Simulation summary

r2SCAN run on Nb3Ti2N5 in C2/m, monoclinic, (0 1 0) slab, 8.6 Å thick film finished: work function = 2.75 eV
r2SCAN+rVV10 run on MgNbRuAl in F-43m, (110) surface, 13.3 Å film finished: work function = 4.27 eV
LDA run on ordered Ge2.5Si1.5C in Imm2, orthorhombic, (1 0 0) slab, 7.2 Å thick film finished: work function = 4.51 eV
r2SCAN run on Zn2AgMg in I-4m2, tetragonal, (1 0 0) slab, 6.1 Å thick film (remark: doubtful: the cell's symmetry or starting geometry may have kept it from a lower structure) finished: work function = 4.04 eV
PBEsol run on Ti2CSb in R-3m, rhombohedral, (11-20) slab, 6.4 Å thick film finished: work function = 3.94 eV
PBEsol run on RhRuZrHf in F-43m, cubic, (1 1 0) slab, 4.6 Å thick film finished: work function = 4.05 eV
OFR2 run on ScZrP2 in R-3m, (11-20) surface, 9.2 Å film finished: work function = 3.75 eV
HSE06 run on Co3Ta in P6_3/mmc, hexagonal, (0001) slab, 10.3 Å thick film (remark: doubtful) finished: work function = 4.83 eV
r2SCAN run on SrMgAg2Ga2, (10-10) film, about 12 Å thick, with Au for the outermost Ag finished: work function = 4.31 eV
vdW-DF3-opt2 run on Ru2CaGeAs in I4mm, tetragonal, (1 0 0) slab, 6.3 Å thick film finished: work function = 4.44 eV
HSE12 run on PtZrSi in P-62m, hexagonal, (10-10) slab, 9.5 Å thick film finished: work function = 4.32 eV
r2SCAN+D3(BJ)-ATM run on Au4MgCa2Sr in R-3m, rhombohedral, (10-10) slab, 5.7 Å thick film finished: work function = 3.00 eV
HSE12s run on Sn5Se5S in C2/m, (100) surface, 18.3 Å film finished: work function = 5.28 eV
PBEsol run on Al4CuPdCa2 in Amm2, orthorhombic, (0 1 0) slab, 8.3 Å thick film finished: work function = 3.80 eV
HSE03 run on PdV, (001) slab, ~12 Å thick, outermost Pd replaced by Co finished: work function = 4.39 eV
PBEsol run on Ga2IrSc in Cmcm, orthorhombic, (1 1 0) slab, 7.7 Å thick film finished: work function = 3.60 eV